Simulation summary

Within r2SCAN with semicore states, a Ga atom (bonded to 5 O at 1.84 to 2.24 Å) in amorphous Ga2O3 (a-Ga2O3) (sample 2, generated by quenching, no defect introduced) (remark: such values missed their lab check; a learned potential made the glass) is found to have a ⁷¹Ga quadrupole coupling C_Q (eQV_zz/h) of 26.6 MHz.

Within r2SCAN+rVV10 with HSE06 band edges, a substitutional Li impurity at the W site (Li(W)) in 2H-WS2 is found to have a ZPL energy for hole capture by the -2 charge state of 1.01 eV, a reorganization energy for hole capture by the q = -2 defect of 0.04 eV and a FWHM at 300 K of the luminescence from hole capture by a centre of charge -2 of 0.11 eV.

the ruthenium–cadmium neutral-atom pair in isolation (lowest electronic state found, relative to the separated-atom limit) was studied in scalar-relativistic Hartree-Fock (remark: not checked against measurements), where its interaction energy at a separation of 0.35 Å equals 8372.5 eV, its interaction energy at a separation of 0.4 Å equals 5738.5 eV, its interaction energy at a separation of 0.45 Å equals 4106.0 eV, its interaction energy at a separation of 0.5 Å equals 3039.5 eV, its interaction energy at a separation of 0.6 Å equals 1742.9 eV and its interaction energy at a separation of 0.7 Å equals 1006.8 eV.

The reaction Y-O + HF → Y-F + H-O of one molecule with one Y-O bond in non-crystalline Y2Si2O7 (for one 2.41 Å bond chosen for a low-energy transition state, attacked Y bonded to 8 O, leaving O bonded to 1 Si and 3 Y at 96°, 101° and 151° to that bond) was studied in r2SCAN+rVV10 (remark: a learned potential made the glass; other bonds change too; the molecule falls apart with no barrier; the attacked bond doesn't fully break), where its ZPE-corrected minus uncorrected reaction energy (both measured from the free gas and the empty glass) equals 0.11 eV.